DFT results

LaAuO2F2 in C2/c
functional: DFT-r2SCAN
calculated E_gap: 1.17 eV

cobalt(II) hydroxide in P212121
functional: r²SCAN+rVV10
calculated E_gap: 1.84 eV

AgNCl in Fddd
functional: DFT-HSE06
calculated E_gap: 3.57 eV

barium indium telluride (BaIn2Te4) in Cccm
functional: DFT-HSE06
calculated E_gap: 1.73 eV